Computed values

EtOH adsorbed on bare amorphous InGaZnO4, molecular adsorption, coverage 0.86 nm⁻² / r2SCAN+rVV10 (remark: one small patch, and a learned potential made the glass) / shortest bond from adsorbate O to surface Zn 2.01 Å / shortest hydrogen bond (O-H···O, from the adsorbate's H to the acceptor) 1.62 Å / largest change in O-H bond length on adsorption 0.057 Å / largest change in C-O bond length on adsorption 0.022 Å
MeOH adsorbed on fluorinated wurtzite ZnO(10-10), with 11.9 F per nm², molecular adsorption, coverage 0.75 nm⁻² / r2SCAN+rVV10 (remark: the surface is metastable, as it has a lower form) / shortest bond from adsorbate O to surface Zn 2.02 Å / shortest hydrogen bond (O-H···O, from the adsorbate's H to the acceptor) 1.61 Å / largest change in O-H bond length on adsorption 0.039 Å / largest change in C-O bond length on adsorption 0.020 Å / largest change in C-H bond length on adsorption -0.008 Å